Calculated properties

When the point defect Ga_Ge in IrCoGe2 (#225) (1 in every 16 substituted) is calculated with BEEF-vdW, the net spin moment of the cell is 12.41 μB and the largest spin moment on one atom is 1.224 μB.
When a neutral Ag vacancy in AgMnInTe3 (P1) (36-atom cell) is calculated with DFT (LDA) (remark: doubtful), the net spin moment of the cell is 0.036 μB and the largest spin moment on one atom is 4.603 μB.
We ran HISS on Te substituting for Se (next to 3 Cr and 1 Cu) in SnCuCr4Se8 (I-4m2) (1 in 16) and found that its net spin moment of the cell is 23.88 μB and its largest spin moment on one atom is 3.196 μB.
We ran DFT-PBEsol on Si substituting for Al in CsAlF4 (P-62m) (1 in 6) (remark: doubtful) and found that its net spin moment of the cell is 0.333 μB and its largest spin moment on one atom is 0.008 μB.
We ran DFT-r2SCAN on the point defect Ni_Al (6-fold site) in CaAl2SiO6 (#9) (1 in every 8 substituted) and found that its net spin moment of the cell is 3 μB and its largest spin moment on one atom is 2.014 μB.
We ran DFT-r2SCAN on the point defect Ta_Cu in 3R-copper aluminum oxide (x_Ta = 6.25%) and found that its net spin moment of the cell is 2 μB.
When the point defect F_O (site 6 of 12) in γ-copper molybdate (1 in every 24 substituted) is calculated with DFT-r2SCAN, the net spin moment of the cell is 5 μB and the largest spin moment on one atom is 0.672 μB.
We ran DFT (LDA) on the point defect S_O in Ca4IrO6 (#167) (1 in every 24 substituted) and found that its net spin moment of the cell is 3.945 μB and its largest spin moment on one atom is 0.566 μB.
When the point defect Se_I in potassium dichloroiodate (KICl2) (#166) (1 in every 7 substituted) is calculated with PBEsol+SOC, the net spin moment of the cell is 1.001 μB, the largest spin moment on one atom is 0.482 μB and the largest orbital moment on one atom, in size is 0.439 μB.
We ran r2SCAN+D3(BJ)-ATM on P substituting for O (site 3 of 4) in AsNbO4 (Pc) (1 in 16) and found that its net spin moment of the cell is 1 μB and its largest spin moment on one atom is 0.482 μB.
We ran mBEEF on the point defect Vac_Na^0 in sodium gadolinium sulfide (NaGdS2) (#166) (supercell of 28 atoms) and found that its net spin moment of the cell is 48 μB and its largest spin moment on one atom is 6.839 μB.
We ran DFT (LDA) on the point defect Si_P in monazite-type bismuth phosphate (x_Si = 25%) (remark: doubtful: the moment doesn't fit the electron count, so bands are partly filled on this k-mesh) and found that its net spin moment of the cell is 0.748 μB and its largest spin moment on one atom is 0.138 μB.
We ran rVV10 on the point defect S_O (3-fold site) in orthorhombic copper germanate (1 in every 18 substituted) (remark: not the ground state; doubtful: the moment doesn't fit the electron count, so bands are partly filled on this k-mesh) and found that its net spin moment of the cell is 5.106 μB and its largest spin moment on one atom is 0.626 μB.
When the point defect La_Ba in Rb2BaO2 (#12) (1 in every 7 substituted) is calculated with SOGGA11 (remark: doubtful), the net spin moment of the cell is 0.000 μB and the largest spin moment on one atom is 0.000 μB.
We ran DFT-r2SCAN on a neutral Li interstitial in Y6UO12 (R-3) (38-atom cell) and found that its net spin moment of the cell is 1 μB and its largest spin moment on one atom is 0.455 μB.
We ran HLE17 on a neutral Ca vacancy in CaNi2P2O8 (R-3) (52-atom cell) (remark: doubtful) and found that its net spin moment of the cell is 2.019 μB and its largest spin moment on one atom is 1.645 μB.
We ran DFT-HSE06 on the point defect Au_Mg in ordered Mg0.5Zn0.5S (#156) (1 in every 9 substituted) and found that its net spin moment of the cell is 1 μB.
We ran DFT-PBEsol on the point defect Te_Bi in Rb2KAu3Bi2 (#166) (1 in every 8 substituted) (remark: doubtful) and found that its net spin moment of the cell is 0.185 μB and its largest spin moment on one atom is 0.009 μB.
When the point defect I_Se (site 1 of 2) in Cu3PS2Se2 (#31) (1 in every 8 substituted) is calculated with r2SCAN+D4, the net spin moment of the cell is 1 μB and the largest spin moment on one atom is 0.191 μB.
When the point defect Fe_Mg in ilmenite-type magnesium metasilicate (1 in every 8 substituted) is calculated with DFT-PBEsol, the net spin moment of the cell is 4 μB and the largest spin moment on one atom is 3.364 μB.
When As substituting for S in CsAuS (Cmcm) (1 in 8) is calculated with DFT-PBEsol, the net spin moment of the cell is 1 μB and the largest spin moment on one atom is 0.299 μB.
When the point defect Vac_In^0 (site 1 of 2) in YScIn2N4 (#10) (supercell of 32 atoms) is calculated with DFT-PBEsol (remark: doubtful: the moment doesn't fit the electron count, so bands are partly filled on this k-mesh), the net spin moment of the cell is 2.353 μB and the largest spin moment on one atom is 0.303 μB.
We ran DFT-PBEsol on the point defect S_O in škáchaite (CaCoC2O6) (1 in every 24 substituted) and found that its net spin moment of the cell is 12 μB and its largest spin moment on one atom is 2.561 μB.
We ran SOGGA11 on the point defect Ge_In (site 3 of 8) in ordered InTe0.25Se0.375S0.375 (#6) (1 in every 16 substituted) (remark: doubtful: the moment doesn't fit the electron count, so bands are partly filled on this k-mesh) and found that its net spin moment of the cell is 0.537 μB and its largest spin moment on one atom is 0.080 μB.